{"formula": "tetragonal Rb3NbO8", "sg": "No. 121", "xc": "PBEsol", "mean electron effective mass [m_e]": 2.00}
{"formula": "gahnite (ZnAl2O4)", "case": "biaxially strained by +3.6% in the (111) plane", "xc": "HSE06", "mean electron effective mass [m_e]": 0.35}
{"formula": "rhombohedral NaNCO", "sg": "No. 148", "xc": "r2SCAN+D3(BJ)", "remark": "doubtful", "mean electron effective mass [m_e]": 2.70}
{"formula": "C", "sg": "C2/m", "measured": "C (diamond, Fd-3m): electron mass 0.386 m_e (single crystal, conductivity, time-resolved cyclotron resonance)", "xc": "mBJ", "mean electron effective mass [m_e]": 0.46}
{"formula": "rhombohedral CBrAs", "sg": "No. 160", "xc": "HSE06+D3", "mean electron effective mass [m_e]": 1.16}
{"formula": "monoclinic InGaAlTe3", "sg": "No. 8", "case": "+2.4% biaxial strain parallel to (001), zero out-of-plane strain", "xc": "rev-vdW-DF2", "mean electron effective mass [m_e]": 0.22}
{"formula": "monoclinic Li2GeTe3", "sg": "No. 8", "case": "Cm ordered phase", "xc": "HSE12", "mean electron effective mass [m_e]": 0.21}
{"formula": "hexagonal LiInC", "sg": "No. 194", "xc": "r2SCAN", "mean electron effective mass [m_e]": 0.05}